Simulation summary

PET-OMAD-S (machine-learned potential) gives orthorhombic Ta<sub>3</sub>CB<sub>2</sub> [Amm2] a formation energy per atom of -0.4 eV atom⁻¹.
SevenNet-0 (machine-learned potential) predicts that a two-dimensional structure of ReTaS<sub>2</sub>Se<sub>2</sub> has a formation energy per atom of -0.6 eV atom⁻¹.
revTPSS predicts that rhombohedral ordered Sc<sub>0.6</sub>In<sub>0.2</sub>Ga<sub>0.2</sub>N [R3m] (remark: doubtful: it includes the strain energy of another functional's geometry) has a formation energy per atom of -1.1 eV atom⁻¹.
DFT (LDA) gives orthorhombic Sn<sub>2</sub>Pb<sub>3</sub>O<sub>7</sub> [Cmcm] (remark: doubtful: it includes the strain energy of another functional's geometry) a formation energy per atom of -1.6 eV atom⁻¹.